Calculated properties

RPBE//rev-vdW-DF2 gives the reaction Ru(acac)2* → Ru(CH3C(O)CC(CH3)O)(acac)* + H* on Al-terminated RuAl(100) (acac: acetylacetonate) (remark: the barrier may be too low, as DFT didn't follow the whole path) an activation barrier relative to the adsorbed reactant of 1.91 eV.

optB88-vdW//rev-vdW-DF2 predicts that the reaction Ir(CH2CCH2)(CO)3* → Ir(CO)3* + CH2CCH2* on Ir(211) (remark: the same calculation in rev-vdW-DF2 missed its lab check) has an activation barrier relative to the adsorbed reactant of 0.37 eV.

RPBE//rev-vdW-DF2 predicts that scission of surface-bound CH3CC into surface-bound CH3C and a carbon adatom on Ru(10-11) has an activation barrier relative to the adsorbed reactant of 0.67 eV.

optB88-vdW//rev-vdW-DF2 gives the reaction AlH(CH3)Br* → AlHBr* + CH3* on Al-terminated Al3Ta(110) (remark: the same calculation in rev-vdW-DF2 missed its lab check; the top lies below the separated reactants or products) an activation barrier relative to the adsorbed reactant of 0.51 eV and an apparent activation energy relative to the gas-phase reactant of -1.52 eV.

r2SCAN+rVV10//rev-vdW-DF2 predicts that Mo(NH3)(OH)* dissociation to Mo(NH2)(OH)* and H* on the Mo/N termination of β-Mo2N(001) (remark: the same calculation in rev-vdW-DF2 missed its lab check) has an activation barrier relative to the adsorbed reactant of 0.65 eV.

rev-vdW-DF2 gives the reaction MoO(acac)2* → MoO(acac)* + acac* on Mo(110) (acac: acetylacetonate) (remark: this method missed its lab check; the barrier may be far too high, as the path may not begin at the reactant's lowest pose) an activation barrier relative to the adsorbed reactant of 0.50 eV.

rev-vdW-DF2 predicts that AlHCl* dissociation to AlH* + Cl* at the (111) surface of rhodium (remark: this method missed its lab check; a bond is so stretched that an adsorbate may be little more than its pieces; the barrier may be far too high, as the path may not begin at the reactant's lowest pose) has an activation barrier relative to the adsorbed reactant of 0.96 eV.

RPBE//rev-vdW-DF2 gives the reaction MoO(OH)Br2* → MoOBr2* + OH* on Si-terminated Mo3Si(110) an activation barrier relative to the adsorbed reactant of 0.25 eV.

r2SCAN+rVV10//rev-vdW-DF2 gives the CH(a) → C(a) + H(a) step on an Al3Ti(110) slab with Al termination (remark: the same calculation in rev-vdW-DF2 missed its lab check) an activation barrier relative to the adsorbed reactant of 1.34 eV.

rev-vdW-DF2 predicts that the decomposition of chemisorbed or physisorbed CHOH to surface-bound HCO and H on Co/Si-terminated CoSi2(110) (remark: this method missed its lab check) has an activation barrier relative to the adsorbed reactant of 0.53 eV.

rev-vdW-DF2 predicts that Sc(CH3C(CH2)CH3)Br2(ad) → ScBr2(ad) + CH3C(CH2)CH3(ad) on Al3Sc(111) (Al/Sc termination) (remark: this method missed its lab check) has an activation barrier relative to the adsorbed reactant of 0.76 eV.

r2SCAN+rVV10//rev-vdW-DF2 predicts that the reaction CH3CH(CH3)NC(CH3)(O)NCH(CH3)CH3* → CH3CH(CH3)NC(CH3)O* + CH3CH(CH3)N* on Cu(111) (remark: the same calculation in rev-vdW-DF2 missed its lab check) has an activation barrier relative to the adsorbed reactant of 0.22 eV.